Compound; Space group; System; Method; Remark; Result
bond scission of adsorbed CH3N that gives CH2N* and H* on cobalt (0001); -; -; harmonic transition-state theory on r2SCAN+rVV10//rev-vdW-DF2; the same calculation in rev-vdW-DF2 missed its lab check on barriers; "log10 of the forward rate constant in s⁻¹ at 200 °C 7.2; log10 of the forward rate constant in s⁻¹ at 300 °C 8.2; log10 of the forward rate constant in s⁻¹ at 400 °C 8.8; log10 of the backward rate constant in site⁻¹ s⁻¹ at 300 °C and unit coverages 6.9"
amorphous 5:1:3 indium-gallium-zinc oxide; -; "Ga atom (bonded to 4 O; 3.09 Å from the defect) at interstitial H (charge -1; as a hydroxyl; nearest metals Zn at 2.3 Å, Zn at 2.6 Å, Zn at 2.6 Å, In at 2.7 Å and Ga at 3.0 Å)"; DFT (r2SCAN); "such values missed their lab check; a learned potential made the glass; it may ionize in a larger cell; metals trap two of the electrons, and in HSE06 such forms are almost never as stable as charge +1"; "⁷¹Ga NMR quadrupolar coupling parameter C_Q 14.9 MHz; EFG asymmetry parameter η 0.76"
low-density amorphous structure of InGaZnO4 at 5.24 grams per cubic centimetre; -; "In atom (bonded to 5 O; 3.74 Å from the defect) at an O vacancy holding one H (charge +1; as H on metal; the missing O was bonded to 1 In, 1 Ga and 1 Zn; nearest metals Ga at 1.5 Å, Zn at 2.4 Å, In at 3.3 Å, Zn at 3.4 Å and Zn at 3.4 Å)"; DFT (r2SCAN); "not checked against measurements; a learned potential made the glass; without the cell's charged background, about 0.2 eV higher per unit of positive charge; with the core hole its sign may differ"; "initial-state contribution to the In 1s binding energy shift from the average over In atoms in the defect-free film -0.33 eV; In 1s binding energy shift in the initial-state approximation, relative to the same atom without the defect -0.10 eV"
gas-phase dissociative electron attachment e⁻ + GeMe(OH) → Ge(OH) + CH3⁻; -; -; B2GP-PLYP-D3(BJ)//ωB97X-D3(BJ); not checked against measurements; thermodynamic threshold energy at 0 K 2.79 eV
4H-SiC; P63mc; Ge on Si's site next to a vacancy of C, 4H polytype, charge +1, spin 1/2, on the hexagonal site of Si and the quasi-cubic site of C, about Cs symmetry, nucleus: C with 4 Si at 1.86 to 1.89 Å, 1.86 Å from the atom with the most spin, mean of 2 alike; hybrid DFT (HSE06); -; "isotropic ¹³C hyperfine coupling constant 15.1 MHz; dipolar ¹³C hyperfine coupling constant T (A∥ = a_iso + 2T) 2.52 MHz; N↑ − N↓ in the atom's Voronoi cell 0.027 electrons; atomic s spin population ρ_s (PAW sphere) 0.002 electrons; p-projected spin magnetization within the atom's PAW sphere 0.011 electrons"
α-quartz SiO2(0001) slab at a geminal hydroxyl coverage of 9.7 OH/nm²; -; "etch step (*O)Si(OH)3 + H2O(g) + H2O(g) → *OH + H2O(g) + Si(OH)4(g) (H2O breaking the last Si-O back bond, with a second H2O as the proton's relay; once the site has reacted with 1 H2O), 1.44 nm² cell"; r2SCAN+rVV10; -; interatomic distance between the newly bonded O and H atoms in the product 0.97 angstrom
the aqueous cleavage of the Si-N bond of Si(NH2)3-NHCH3 (a cluster model of SiCN) by water; -; 3 further explicit waters, in pure water, associative path; ωB97M-V/C-PCM//B3LYP-D4; this method missed its lab check; "G(reactant complex) − G(separated reactants) at 25 °C 18.3 kJ/mol; G(TS1) − G(separated reactants) for Si–O formation at 25 °C 72.7 kJ/mol; G(adduct intermediate) − G(separated reactants) at 25 °C 0.0 kJ/mol; ΔG_TS2 relative to the free reactants (Si-N breaking, T = 25 °C) -0.4 kJ/mol; Gibbs free energy change from the separated reactants to the product complex at 25 °C -44.6 kJ/mol"
amorphous 3:2:1 indium-gallium-zinc oxide; -; "O atom (neighbours Ga at 1.81 Å (which has 4 O), Zn at 1.98 Å (5 O), In at 2.09 Å (5 O); 2.96 Å from the defect) at an O vacancy (charge +2; the missing O was bonded to 3 In and 1 Ga; nearest metals Ga at 2.1 Å, In at 2.3 Å, In at 2.4 Å, In at 2.8 Å and Zn at 2.9 Å)"; HSE06 on r2SCAN geometries; "such values missed their lab check; a learned potential made the glass; includes a lasting rearrangement of the glass; the sign means little, as η is near 1"; "NQCC C_Q for ¹⁷O -5.07 MHz; EFG asymmetry parameter η 0.91"